Computed values

Compound, Symmetry, Theory, Remark, Result
Sr₆GeO₈, Fm3̄m, r2SCAN+rVV10, doubtful: it includes the strain energy of another functional's geometry, enthalpy of formation -2.82 eV atom⁻¹
IrSn₂, I4/mcm, PBEsol, -, ρ × λ parallel to the c axis 20.43 10⁻¹⁶ Ω m²
NbNiGe, I4/mmm, SOGGA11, -, enthalpy of formation -0.50 eV atom⁻¹
ordered ZnS₀.₄Te₀.₆, R3m, PET-OMat-S (machine-learned potential), -, incompressibility 49 GPa